{"formula": "CsTaCl3", "sg": "P63/mmc", "xc": "PBEsol", "atomic volume [A^3/atom]": 26.4}
{"formula": "LiCuZnHfS4", "sg": "P222", "case": "under uniaxial strain of -2% in the [010] direction", "xc": "HSE06", "calculated band-gap energy [eV]": 2.46}